In-deficient site (V_In) with added H close to the a-HfO2/a-In2O3 interface, a-In2O3 side of interface 1, d = 3.0 Å by r2SCAN (remark: one site in one model; includes a wider rearrangement of the stack; not checked against measurements) => binding energy (positive if bound) relative to interstitial H 4.9 Å into the amorphous In2O3, Fermi level at the VBM of amorphous In2O3 -0.15 eV, H binding energy relative to interstitial H 4.9 Å into a-In2O3, positive if bound, EF at midgap of a-In2O3 1.02 eV, hydrogen binding energy with respect to interstitial H 4.9 Å into amorphous In2O3 (positive = bound), Fermi level at the conduction-band minimum of amorphous In2O3 2.38 eV
rutile-structured TiO2 with Ti-site co-substitution of 1 Be and 2 Sb per 8-f.u. supercell, space group P1, fully optimized lattice, most stable atomic arrangement found by r2SCAN+rVV10 (remark: not checked against measurements; the rutile cell is partly reconstructed) => mean bond distance around Be 1.617 angstrom, shortest Be bond length 1.577 angstrom, effective number of neighbours coordinating beryllium 3.4, Δr_max(Be) from the ideal site 1.45 angstrom, mean bond distance around Sb 1.985 angstrom, shortest Sb bond length 1.916 angstrom
α-cristobalite SiO2(101) with 4.9 Q3 silanols (single Si-OH) per nm², reaction O-Si(nPr)Cl2* + H → O-SiCl2* + C3H8 (ligand's removal by a hydrogen atom; following O-H* + Si(nPr)Cl3 → O-Si(nPr)Cl2* + HCl; the grafted Si is bonded to one O of the surface), surface cell area 1.63 nm² by ωB97M-V//r2SCAN+rVV10 (remark: not checked against measurements) => pre-reaction adsorption energy, negative when bound 0.08 eV, E(separated products) − E(separated reactants) -0.24 eV, E_rxn with the gaseous product still adsorbed, relative to the separated reactants -0.49 eV, desorption energy E_des (gaseous product) 0.24 eV
freestanding (100)-oriented rutile TiO2 (P42/mnm) film 3 cation layers thick, before adsorption by HSE06 on r2SCAN+rVV10 geometries (remark: not checked against measurements; the k-mesh can miss a band edge) => electron affinity from the bulk CBM, averaged over both surfaces 5.15 eV
reaction Mo(N(CH3)2)(NH)* → Mo(HN(CH3)2)N* on Mo/N-terminated β-Mo2N(001) by harmonic transition-state theory on RPBE//rev-vdW-DF2 => log10 k_fwd (s⁻¹) at 200 °C -2.5, log10 k_fwd (s⁻¹) at 300 °C 0.4, log10 k_fwd (s⁻¹) at 400 °C 2.5
*CH2C → *CHC + *H on the Ni/Si-terminated NiSi(111) facet by harmonic transition-state theory on r2SCAN+rVV10//rev-vdW-DF2 (remark: the same calculation in rev-vdW-DF2 missed its lab check on barriers) => log10 k_fwd (s⁻¹) at 200 °C -2.6, log10 k_fwd (s⁻¹) at 300 °C 0.2, log10 k_fwd (s⁻¹) at 400 °C 2.2, log10(k_rev/s⁻¹) at 300 °C, per site at unit coverages 3.8
W in #229, unsupported (111) film with a thickness of 1.19 nm, made, 13 ML, T = 300 K, I ∥ [1-21] by PBEsol on rescaled r2SCAN geometries (remark: not checked against measurements) => ballistic conductance per unit width for a Fermi level shift of -0.2 eV 8.98 G₀/nm, ballistic conductance per unit width for a Fermi level shift of -0.1 eV 7.27 G₀/nm, ballistic conductance per unit width for a Fermi level shift of +0.1 eV 7.08 G₀/nm, ballistic conductance per unit width for a Fermi level shift of +0.2 eV 5.90 G₀/nm
reaction Rh(CH3)(PF3)2* + H* → Rh(PF3)2* + CH4* on the Rh(111) surface by harmonic transition-state theory on r2SCAN+rVV10//rev-vdW-DF2 (remark: the same calculation in rev-vdW-DF2 missed its lab check on barriers; the slab's lower magnetic state isn't used) => lg(kf/s⁻¹) at 200 °C, site-normalised, unit coverages 5.4, lg(kf/s⁻¹) at 300 °C, site-normalised, unit coverages 6.8, lg(kf/s⁻¹) at 400 °C, site-normalised, unit coverages 7.8, log10(k_rev/s⁻¹) at 300 °C, per site at unit coverages 6.7